{"formula": "loss of one H atom from adsorbed AlH(CH3)Cl to the surface, forming Al(CH3)Cl* and H*, on Al-terminated CuAl2(001) (θ phase)", "xc": "optB88-vdW//rev-vdW-DF2", "remark": "the same calculation in rev-vdW-DF2 missed its lab check", "activation barrier from the adsorbed reactant [eV]": 0.51, "energy of the transition state relative to the gas-phase reactant [eV]": -1.27}
{"formula": "the reaction Ir(C2H5)Cl2* → Ir(C2H4)Cl2* + H* on Ir(111)", "xc": "optB88-vdW//rev-vdW-DF2", "remark": "the same calculation in rev-vdW-DF2 missed its lab check; further bonds break past the saddle", "activation barrier from the adsorbed reactant [eV]": 0.08}
{"formula": "*MoO2I → *MoO2 + *I over Mo(321)", "xc": "RPBE//rev-vdW-DF2", "activation barrier from the adsorbed reactant [eV]": 0.10}
{"formula": "dissociation of adsorbed TaCl5 into TaCl4* and Cl* on Al-terminated Al3Ta(110)", "xc": "optB88-vdW//rev-vdW-DF2", "remark": "the same calculation in rev-vdW-DF2 missed its lab check; the program warned about an electronic state", "activation barrier from the adsorbed reactant [eV]": 0.30, "energy of the transition state relative to the gas-phase reactant [eV]": -2.03}
{"formula": "reaction Mo((CH3)3CN)2(N(CH3)2)(NH)* → Mo((CH3)3CN)2(HN(CH3)2)N* on Mo/N-terminated β-Mo2N(001)", "xc": "RPBE//rev-vdW-DF2", "remark": "the program warned about an electronic state; a much lower path may exist", "activation barrier from the adsorbed reactant [eV]": 1.68}
{"formula": "I-loss step ScI3* → ScI2* + I* on the ScSi(010) slab (Sc/Si-terminated, bulk cell edges c < a < b)", "xc": "optB88-vdW//rev-vdW-DF2", "remark": "the same calculation in rev-vdW-DF2 missed its lab check", "activation barrier from the adsorbed reactant [eV]": 0.72, "energy of the transition state relative to the gas-phase reactant [eV]": -3.61}
{"formula": "the reaction Al(CH3)2BrCl* → Al(CH3)2Br* + Cl* on Al-terminated Al3Ti(110)", "xc": "optB88-vdW//rev-vdW-DF2", "remark": "the same calculation in rev-vdW-DF2 missed its lab check; the path may rise further; only an estimate, as no saddle converged; further bonds break past the saddle", "activation barrier from the adsorbed reactant [eV]": 0.59}
{"formula": "the reaction CCCHCC* → CCHCC* + C* on Ru(10-11)", "xc": "RPBE//rev-vdW-DF2", "activation barrier from the adsorbed reactant [eV]": 0.93}